First-principles data

TaCo₆Si₆(101̄1) surface (space group P6/mmm), 7.3 Å thick film | DFT-r2SCAN | work function Φ 5.1 eV
CaMgAu₂ (space group P4/mmm) | DFT-PBEsol (remark: without LO-TO splitting) | ω_max(Γ) 244 cm⁻¹
LuPtAl (space group Pnma), (001) surface, 11.5 Å film | r2SCAN+SOC | electronic DOS in a window of about ±0.2 eV centered on the Fermi energy 0.575 states/eV per atom
VHf2NbC4 (space group P-1), Cl substituting for C (next to 3 Hf, 1 Nb and 2 V), 1 in 16 | DFT-r2SCAN | substitution energy 0.2 eV